Calculated properties

| crystal | space group | functional | remark | ΔH<sub>f</sub> [eV/atom] | expt. |
|---|---|---|---|---|---|
| RuNiSi2 | P4/mmm | SevenNet-l3i5 (machine-learned potential) | - | -0.48 | - |
| BeCd<sub>2</sub>HgTe<sub>4</sub> | #6 | AM05 | doubtful: it includes the strain energy of another functional's geometry | -0.20 | - |
| TaW<sub>2</sub>MoS<sub>8</sub> | #187 | GGA-PBE | doubtful: it includes the strain energy of another functional's geometry | -0.95 | - |
| Ge<sub>8</sub>SiC | #44 | DFT-LDA | - | 0.28 | - |
| HfVCN | #160 | GGA-PBE | doubtful: it includes the strain energy of another functional's geometry | -0.98 | - |
| AlF<sub>3</sub> | #63 | GGA-PBEsol | doubtful: it includes the strain energy of another functional's geometry | -3.52 | AlF3 (R-3c): formation enthalpy -1510 kJ/mol (298 K) |
| VCo<sub>2</sub>PtSi<sub>2</sub> | #11 | GGA-PBE | doubtful: it includes the strain energy of another functional's geometry | -0.52 | - |
| Pt<sub>4</sub>GeHf | #187 | r²SCAN | - | -0.60 | - |
| La<sub>2</sub>Fe<sub>3</sub>Ge<sub>5</sub> | #72 | GGA-PBE | - | -0.46 | - |
| BAl<sub>3</sub>AsSb<sub>3</sub> | #160 | GGA-PBE | - | 0.02 | - |
| SnCuO<sub>2</sub> | #99 | r²SCAN+D3(BJ) | - | -0.90 | - |
| wurtzite GaN | P63mc | GGA-PBE | - | -0.62 | formation enthalpy -37.7 kcal/mol, or -0.817 eV/atom (standard heat of formation extracted from N2 equilibrium pressure curve, equilibrium N2 pressure) |